First-principles data

At the PBEsol with a finer k-mesh on r2SCAN+rVV10 geometries level, (111)-oriented polar orthorhombic ZrO₂ (space group Pca2_1) between short-circuited (0001)-oriented ruthenium electrodes (6 cation planes thick, hcp Ru strained to fit the film, abrupt single-domain model, polarization counted from cubic fluorite, with 1/2 H added for each outermost cation at its top interface, polarized away from the top interface) (remark: the same calculation in HSE06 missed its lab check) shows an electron injection barrier at the electrode from which the polarization points away of 1.44 eV, an electron Schottky barrier height with polarization pointing toward the interface of 1.58 eV, a hole Schottky barrier height with polarization pointing away from the interface of 2.36 eV and a Φp (P pointing toward the interface) of 2.22 eV.
According to TASK on r2SCAN+rVV10 geometries, a shorted capacitor of tetragonal (P4mm) PbTiO3 (001) on SrO-ended SrRuO3(001) and under Pd(001) (17 cation planes thick, ending in TiO2, cubic perovskite SrRuO3 and fcc Pd strained to fit the film, abrupt single-domain model, polarized away from the top interface) (remark: the same calculation in HSE06 missed its lab check; carriers spilled into the film in r2SCAN+rVV10, so barriers and fields reflect a pinned band edge, not the interface) has an electron injection barrier at the electrode from which the polarization points away of 1.18 eV, an electron Schottky barrier height with polarization pointing toward the interface of -0.38 eV, a hole Schottky barrier height with polarization pointing away from the interface of 1.31 eV and a Φp (P pointing toward the interface) of 2.87 eV.
According to TASK on r2SCAN+rVV10 geometries, ferroelectric orthorhombic (Pca2_1) Hf₀.₅Zr₀.₅O₂(111) sandwiched between short-circuited Rh(111) electrodes (6 cation planes thick, ordered alloy, fcc Rh strained to fit the film, abrupt single-domain model, polarization counted from cubic fluorite, with 1/2 O added for each outermost cation at its top interface, polarized toward the top interface) (remark: the same calculation in HSE06 missed its lab check) has an electron injection barrier at the electrode from which the polarization points away of 2.61 eV, an electron Schottky barrier height with polarization pointing toward the interface of 3.32 eV, a hole Schottky barrier height with polarization pointing away from the interface of 2.72 eV and a Φp (P pointing toward the interface) of 2.01 eV.
At the LDA on r2SCAN+rVV10 geometries level, (0001)-oriented wurtzite ZnO between shorted (111)-oriented copper electrodes (8 cation layers, fcc copper pseudomorphic to the film, single ferroelectric domain, abrupt junctions) (remark: the same calculation in HSE06 missed its lab check; sensitive to the k-mesh; a band edge is near the Fermi level in r2SCAN+rVV10, so carriers may spill into the film) shows an electron injection barrier at the electrode from which the polarization points away of -0.51 eV, an electron Schottky barrier height with polarization pointing toward the interface of -0.11 eV, a hole Schottky barrier height with polarization pointing away from the interface of 1.26 eV and a Φp (P pointing toward the interface) of 0.86 eV.
At the PBEsol on r2SCAN+rVV10 geometries level, (0001)-oriented wurtzite GaN between shorted (110)-oriented vanadium electrodes (d = 8 cation planes, bcc V strained onto the film lattice, single-domain state) (remark: the same calculation in HSE06 missed its lab check; an interface reacted; a band edge is near the Fermi level in r2SCAN+rVV10, so carriers may spill into the film; in GaN, electron barriers came out too high and hole barriers too low) shows an electron injection barrier at the electrode from which the polarization points away of -0.15 eV, an electron Schottky barrier height with polarization pointing toward the interface of 0.90 eV, a hole Schottky barrier height with polarization pointing away from the interface of 2.03 eV and a Φp (P pointing toward the interface) of 0.98 eV.
According to LDA on r2SCAN+rVV10 geometries, a tetragonal BaTiO₃(001) thin film (space group P4mm) with chromium (001) top and bottom electrodes shorted together (16 cation planes thick, ending in TiO2 below and BaO above, bcc Cr strained to fit the film, abrupt single-domain model, polarized away from the top interface, reached by spontaneous reversal from the opposite polarity) (remark: the same calculation in HSE06 missed its lab check; carriers spilled into the film in r2SCAN+rVV10, so barriers and fields reflect a pinned band edge, not the interface; electrons in the film probably pin an interface's barrier) has an electron injection barrier at the electrode from which the polarization points away of -0.52 eV, an electron Schottky barrier height with polarization pointing toward the interface of 0.00 eV, a hole Schottky barrier height with polarization pointing away from the interface of 2.31 eV and a Φp (P pointing toward the interface) of 1.78 eV.
At the HSE06 band edges on the r2SCAN+rVV10 line-up level, a polar Pca2_1 Hf₀.₅Zr₀.₅O₂(001) slab between the N faces of two TiN(111) electrodes shorted together (cation-ordered alloy, 8 cation planes thick, rocksalt TiN coherently strained to the film, sharp interfaces, no domain walls, P with respect to cubic fluorite, oxygen excess of 1/2 per outermost cation at the upper interface, P away from that interface) (remark: this method missed its lab check; an electrode reconstructed) shows an electron injection barrier at the electrode from which the polarization points away of 3.63 eV, an electron Schottky barrier height with polarization pointing toward the interface of 4.84 eV, a hole Schottky barrier height with polarization pointing away from the interface of 2.18 eV and a Φp (P pointing toward the interface) of 0.97 eV.
At the HSE06 band edges on the r2SCAN+rVV10 line-up level, a zero-bias junction of w-Al₀.₆₇Sc₀.₃₃N(0001) with Ti-terminated TiN(111) on both sides (8 cation planes thick, ordered alloy with zigzag chains of the rarer cation, rock-salt TiN strained to fit the film, single domain, with 1/3 F added for each outermost cation at its top interface, polarized toward the top interface) (remark: this method missed its lab check; the electrode is strained by up to 5.6%) shows an electron injection barrier at the electrode from which the polarization points away of 0.92 eV, an electron Schottky barrier height with polarization pointing toward the interface of 1.62 eV, a hole Schottky barrier height with polarization pointing away from the interface of 3.30 eV and a Φp (P pointing toward the interface) of 2.61 eV.
According to r2SCAN+rVV10, a shorted Zn₀.₆₇Mg₀.₃₃O thin-film capacitor (wurtzite structure, (0001) orientation) with TiB₂(0001) electrodes terminated by titanium (8 cation planes thick, ordered alloy with zigzag chains of the rarer cation, AlB₂-type TiB₂ strained to fit the film, single domain) (remark: the same calculation in HSE06 missed its lab check; the electrode is strained by up to 7.3%; an interface reacted; carriers spilled into the film in r2SCAN+rVV10, so barriers and fields reflect a pinned band edge, not the interface) has an electron injection barrier at the electrode from which the polarization points away of -1.23 eV, an electron Schottky barrier height with polarization pointing toward the interface of 0.51 eV, a hole Schottky barrier height with polarization pointing away from the interface of 3.34 eV and a Φp (P pointing toward the interface) of 1.60 eV.
At the TASK on r2SCAN+rVV10 geometries level, (111)-oriented polar orthorhombic HfO₂ (space group Pca2_1) between short-circuited (0001)-oriented ruthenium electrodes (6 cation planes thick, hcp Ru strained to fit the film, abrupt single-domain model, polarization counted from cubic fluorite, with 1 O added for each outermost cation at its top interface, polarized away from the top interface) (remark: the same calculation in HSE06 missed its lab check) shows an electron injection barrier at the electrode from which the polarization points away of 3.65 eV, an electron Schottky barrier height with polarization pointing toward the interface of 2.84 eV, a hole Schottky barrier height with polarization pointing away from the interface of 2.10 eV and a Φp (P pointing toward the interface) of 2.91 eV.
At the PBEsol on r2SCAN+rVV10 geometries level, a shorted capacitor of wurtzite Al0.86B0.14N (0001) between W(111) electrodes (8 cation planes thick, ordered alloy with zigzag chains of the rarer cation, bcc W strained to fit the film, abrupt single-domain model) (remark: the same calculation in HSE06 missed its lab check) shows an electron injection barrier at the electrode from which the polarization points away of 2.54 eV, an electron Schottky barrier height with polarization pointing toward the interface of 1.92 eV, a hole Schottky barrier height with polarization pointing away from the interface of 1.83 eV and a Φp (P pointing toward the interface) of 2.45 eV.
According to RPBE on r2SCAN+rVV10 geometries, (0001)-oriented wurtzite Al₀.₆₇Sc₀.₃₃N between shorted (110)-oriented molybdenum electrodes (8 cation planes thick, ordered alloy with zigzag chains of the rarer cation, bcc Mo strained to fit the film, abrupt single-domain model, with Nb in place of the metal of the electrode's first plane at its top interface, polarized toward the top interface) (remark: the same calculation in HSE06 missed its lab check) has an electron injection barrier at the electrode from which the polarization points away of 0.91 eV, an electron Schottky barrier height with polarization pointing toward the interface of 1.21 eV, a hole Schottky barrier height with polarization pointing away from the interface of 2.08 eV and a Φp (P pointing toward the interface) of 1.78 eV.
At the RPBE on r2SCAN+rVV10 geometries level, (001)-oriented polar orthorhombic Hf₀.₅Zr₀.₅O₂ (space group Pca2_1) between short-circuited (110)-oriented molybdenum electrodes (8 cation planes thick, ordered alloy, bcc Mo strained to fit the film, single domain, polarization counted from cubic fluorite, with Ge in place of all the outermost cations at its top interface, polarized away from the top interface) (remark: the same calculation in HSE06 missed its lab check; an interface reacted; the film became distorted at an interface) shows an electron injection barrier at the electrode from which the polarization points away of 2.45 eV, an electron Schottky barrier height with polarization pointing toward the interface of 1.30 eV, a hole Schottky barrier height with polarization pointing away from the interface of 1.73 eV and a Φp (P pointing toward the interface) of 2.88 eV.
At the PBEsol with a finer k-mesh on r2SCAN+rVV10 geometries level, a shorted capacitor of polar (Pca21) Hf0.5Zr0.5O2 (111) between Pt(111) electrodes (6 cation planes thick, ordered alloy, fcc Pt strained to fit the film, abrupt single-domain model, polarization counted from cubic fluorite, with 1/2 H added for each outermost cation at its top interface, polarized toward the top interface) (remark: the same calculation in HSE06 missed its lab check; an electrode reconstructed) shows an electron injection barrier at the electrode from which the polarization points away of 2.10 eV, an electron Schottky barrier height with polarization pointing toward the interface of 1.91 eV, a hole Schottky barrier height with polarization pointing away from the interface of 1.92 eV and a Φp (P pointing toward the interface) of 2.11 eV.
According to LDA on r2SCAN+rVV10 geometries, a zero-bias junction of w-Al₀.₇₅Y₀.₂₅N(0001) with N-terminated HfN(111) on both sides (ferroelectric: 8 cation layers, single domain, ordering: zigzag minority-cation chains, electrodes: rock-salt HfN strained to the ferroelectric, interfaces: abrupt) (remark: the same calculation in HSE06 missed its lab check; an electrode reconstructed) has an electron injection barrier at the electrode from which the polarization points away of 2.23 eV, an electron Schottky barrier height with polarization pointing toward the interface of 1.51 eV, a hole Schottky barrier height with polarization pointing away from the interface of 0.60 eV and a Φp (P pointing toward the interface) of 1.32 eV.
According to TASK on r2SCAN+rVV10 geometries, a shorted capacitor of wurtzite Al0.86B0.14N (0001) between Nb-ended NbN(111) electrodes (8 cation planes thick, ordered alloy with zigzag chains of the rarer cation, rock-salt NbN strained to fit the film, single domain) (remark: the same calculation in HSE06 missed its lab check; an electrode reconstructed; an interface reacted) has an electron injection barrier at the electrode from which the polarization points away of 2.66 eV, an electron Schottky barrier height with polarization pointing toward the interface of 3.13 eV, a hole Schottky barrier height with polarization pointing away from the interface of 3.47 eV and a Φp (P pointing toward the interface) of 3.01 eV.
At the spin-polarized r2SCAN+rVV10 on geometries relaxed without spin level, a (001)-oriented LaNiO₃/P4mm-KNbO₃/LaNiO₃ heterostructure with LaO-terminated electrodes under short-circuit boundary conditions (17 cation planes thick, ending in NbO2, cubic perovskite LaNiO3 strained to fit the film, started as one domain, polarity named as it started) (remark: the same calculation in HSE06 missed its lab check; the film split into two opposed domains, so its polarization and field are only means; sensitive to the k-mesh; carriers spilled into the film in r2SCAN+rVV10, so barriers and fields reflect a pinned band edge, not the interface; rough, as the potential in the film isn't linear) shows an electron injection barrier at the electrode from which the polarization points away of -0.34 eV, an electron Schottky barrier height with polarization pointing toward the interface of -0.36 eV, a hole Schottky barrier height with polarization pointing away from the interface of 2.31 eV and a Φp (P pointing toward the interface) of 2.32 eV.
At the RPBE on r2SCAN+rVV10 geometries level, a shorted capacitor of wurtzite AlN (0001) between Pt(111) electrodes (8 cation planes thick, fcc Pt strained to fit the film, abrupt single-domain model, with 1/3 H added for each outermost cation at its top interface, polarized away from the top interface) (remark: the same calculation in HSE06 missed its lab check; an electrode reconstructed) shows an electron injection barrier at the electrode from which the polarization points away of 2.93 eV, an electron Schottky barrier height with polarization pointing toward the interface of 3.03 eV, a hole Schottky barrier height with polarization pointing away from the interface of 1.41 eV and a Φp (P pointing toward the interface) of 1.31 eV.
According to HSE06 band edges on the r2SCAN+rVV10 line-up, a tetragonal KNbO₃(001) thin film (space group P4mm) with iron (001) top and bottom electrodes shorted together (single-domain NbO₂-terminated slab, 17 cation layers thick, bcc Fe constrained to the slab's in-plane lattice, abrupt contacts) (remark: this method missed its lab check; sensitive to the k-mesh; carriers spilled into the film in r2SCAN+rVV10, so barriers and fields reflect a pinned band edge, not the interface) has an electron injection barrier at the electrode from which the polarization points away of 0.64 eV, an electron Schottky barrier height with polarization pointing toward the interface of -0.23 eV, a hole Schottky barrier height with polarization pointing away from the interface of 2.26 eV and a Φp (P pointing toward the interface) of 3.13 eV.
At the PBEsol with a finer k-mesh on r2SCAN+rVV10 geometries level, a (001)-oriented SrNbO₃/P4mm-PbTiO₃/SrNbO₃ heterostructure with NbO₂-terminated electrodes under short-circuit boundary conditions (17 cation planes thick, ending in PbO, cubic perovskite SrNbO3 strained to fit the film, started as one domain, polarity named as it started) (remark: the same calculation in HSE06 missed its lab check; the film split into two opposed domains, so its polarization and field are only means; the relaxation didn't fully converge; sensitive to the k-mesh; sensitive to spin; carriers spilled into the film in r2SCAN+rVV10, so barriers and fields reflect a pinned band edge, not the interface; rough, as the potential in the film isn't linear) shows an electron injection barrier at the electrode from which the polarization points away of -0.64 eV, an electron Schottky barrier height with polarization pointing toward the interface of -0.71 eV, a hole Schottky barrier height with polarization pointing away from the interface of 2.17 eV and a Φp (P pointing toward the interface) of 2.23 eV.
According to PBEsol with a finer k-mesh on r2SCAN+rVV10 geometries, the SrMoO₃(001)/wz-GaN(0001)/SrMoO₃(001) heterostructure in short circuit with MoO₂ electrode termination at both interfaces (ferroelectric thickness 8 cation layers, mismatch strain applied to the cubic perovskite SrMoO₃, abrupt junctions, one domain) (remark: the same calculation in HSE06 missed its lab check; a band edge is near the Fermi level in r2SCAN+rVV10, so carriers may spill into the film; in GaN, electron barriers came out too high and hole barriers too low) has an electron injection barrier at the electrode from which the polarization points away of 1.17 eV, an electron Schottky barrier height with polarization pointing toward the interface of 0.09 eV, a hole Schottky barrier height with polarization pointing away from the interface of 0.76 eV and a Φp (P pointing toward the interface) of 1.84 eV.
According to TASK on r2SCAN+rVV10 geometries, a polar Pca2_1 Hf₀.₅Zr₀.₅O₂(001) slab between the N faces of two HfN(111) electrodes shorted together (ordered alloy, 8 cation layers thick, HfN (NaCl structure) strained to the film's in-plane lattice, single-domain state, abrupt interfaces, polarization zero at cubic fluorite) (remark: the same calculation in HSE06 missed its lab check; the electrode is strained by up to 5.3%; an electrode reconstructed; sensitive to spin) has an electron injection barrier at the electrode from which the polarization points away of 1.52 eV, an electron Schottky barrier height with polarization pointing toward the interface of 0.60 eV, a hole Schottky barrier height with polarization pointing away from the interface of 3.79 eV and a Φp (P pointing toward the interface) of 4.70 eV.
At the PBEsol on r2SCAN+rVV10 geometries level, (0001)-oriented wurtzite Zn₀.₆₇Mg₀.₃₃O between shorted (111)-oriented gold electrodes (MFM stack with abrupt interfaces, single-domain FE of 8 cation layers, lower-fraction cation in ordered zigzag chains, FCC gold strained to the FE lattice) (remark: the same calculation in HSE06 missed its lab check; an electrode reconstructed; a band edge may be pinned at the Fermi level) shows an electron injection barrier at the electrode from which the polarization points away of 0.75 eV, an electron Schottky barrier height with polarization pointing toward the interface of 0.26 eV, a hole Schottky barrier height with polarization pointing away from the interface of 0.89 eV and a Φp (P pointing toward the interface) of 1.38 eV.